First-principles data

Al₂₇Sb₂₆N (space group P1, no. 1) / hybrid DFT (HSE06) / computed band gap including spin-orbit coupling 0.97 eV / crystal density 4.25 g/cm^3 / E_hull (compound itself excluded from the hull) 54 meV atom⁻¹